First-principles data

Within DFT (r2SCAN), AlCaLa2 in No. 63 is found to have a formation energy per atom of -0.20 eV/atom.